Compound & Symmetry & Functional & Formation energy from the elements [eV/atom] \\
\hline
LiH4N3C3O4 & P-1 & PBE+D3(BJ) & -0.93 \\